Calculated properties

With GGA-PBEsol, we obtain for a (11-20) surface slab of MgZnIn (~9 Å thick) a work function of 4.14 eV.
Calculations on the (100) surface of LaAg2Si2 (space group I4/mmm) (4.3 Å film) with SCAN+rVV10 yield a work function of 3.76 eV.
With r2SCAN+D3(BJ)-ATM, we obtain for the (100) face of BaPd₂Sn₂ (space group P4/nmm) (7.1-Å-thick slab) a work function of 3.49 eV.
With r²SCAN, we obtain for the (110) face of SrMg₄ (space group I4/m) (15.2-Å-thick slab) a work function of 3.76 eV.